{"compound": "orthorhombic HfCr₆Ga₆", "space_group": "Imm2", "method": "DFT-r2SCAN", "smallest chromium–chromium separation d_min [Å]": 2.41, "first-neighbor distance r(Cr–Ga) [Å]": 2.59, "first-neighbor distance r(Hf–Ga) [Å]": 2.86}
{"compound": "monoclinic Au₄In", "space_group": "C2/m", "method": "DFT-r2SCAN", "electronic density of states N(EF) with SO coupling [per eV per atom]": 0.29}
{"compound": "monoclinic Sc₃Hf₂TiN₆", "space_group": "C2/m", "method": "DFT-r2SCAN", "orbital-resolved DOS at EF for Sc 3d (eV⁻¹ per Sc atom)": 0.27, "orbital-resolved DOS at EF for Hf 5d (eV⁻¹ per Hf atom)": 0.30, "orbital-resolved DOS at EF for Ti 3d (eV⁻¹ per Ti atom)": 1.23, "orbital-resolved DOS at EF for N 2p (eV⁻¹ per N atom)": 0.082}
{"compound": "Pd3SnTe", "space_group": "Pmmn", "method": "r²SCAN+rVV10", "worst-axis ρ0λ [×10⁻¹⁶ Ω m²]": 58.1}
{"compound": "hexagonal cobalt metal", "space_group": "P6/mmm", "method": "DFT-r2SCAN", "net spin moment [μB/atom]": 1.8, "measured": "Co (P63/mmc): saturation moment per atom 1.72 μB (from saturation magnetisation)"}
{"compound": "monoclinic C₇H₉NO", "space_group": "Pc", "method": "r²SCAN+rVV10", "C 2p PDOS per atom integrated over occupied states": 2.8, "occupied C 2p band centre relative to the VBM [eV]": -4.92, "H 1s PDOS per atom integrated over occupied states": 0.6, "occupied H 1s band centre relative to the VBM [eV]": -5.95, "O 2p PDOS per atom integrated over occupied states": 4.7, "occupied O 2p band centre relative to the VBM [eV]": -5.05}
{"compound": "monoclinic barium aluminum silicate", "space_group": "C2/c", "method": "DFT-r2SCAN", "Pugh ratio (K/G)": 2.37, "P-wave velocity VP [km s⁻¹]": 6.48, "vt [km s⁻¹]": 3.37, "Debye sound velocity vD [km s⁻¹]": 3.77, "T_Debye [K]": 463, "minimum lattice thermal conductivity [W/m-K]": 1.3}
{"compound": "rhombohedral TlEuS₂", "space_group": "R3̄m", "method": "r²SCAN+rVV10", "electronic density of states N(EF) with SO coupling [per eV per atom]": 0.66}
{"compound": "Cs2LiGaF6", "space_group": "P-3m1", "method": "r²SCAN shifted to the HSE06 gap", "refractive index in the long-wavelength limit": 1.48, "electronic part of the relative permittivity (εel)": 2.18, "index of refraction n for 589 nm light": 1.48, "Δn (long-wavelength limit)": 0.002, "optical birefringence at 589 nm": 0.002, "Abbe coefficient": 95}
{"compound": "double perovskite Pb₂MgTeO₆", "space_group": "Fm3̄m", "method": "DFT-r2SCAN", "bulk modulus [GPa]": 136}
{"compound": "tetragonal neodymium monoantimonide", "space_group": "P4/mmm", "method": "r²SCAN+rVV10", "real part of the dielectric function at 633 nm": 6.9, "imaginary part of the dielectric constant at a wavelength of 633 nm": 16}
{"compound": "orthorhombic PdVTe₂", "space_group": "Pmna", "method": "r²SCAN+rVV10", "EFG tensor eigenvalue Vzz for Pd [×10²¹ V/m²]": 3.07, "EFG asymmetry parameter η at the Pd site": 0.15, "Pd quadrupolar coupling magnitude [MHz]": 49.1, "highest Pd NQR frequency [MHz]": 14.6, "EFG tensor eigenvalue Vzz for V [×10²¹ V/m²]": -1.79, "EFG asymmetry parameter η at the V site": 0.05}